First-principles data

Within r2SCAN with a full core hole, the mean spectrum of 8 random O atoms in amorphous InGaZnO4 cooled from the melt at 3 K/ps (pristine structure from quench run 4, 1 eV line broadening, absolute energy scale set by the measured peak of ZnO) (remark: not checked against measurements; a learned potential made the glass) is found to have a height of the only peak in the O K-edge absorption cross-section of 0.99 Mb.